Simulation summary

At the r2SCAN meta-GGA level, face-centered cubic Rh(111) with one adsorbed N atom in each surface cell (surface cell area 100 Å²) shows a mean Rh-N nearest-neighbour distance for bonds between added atoms and the substrate of 1.88 angstrom.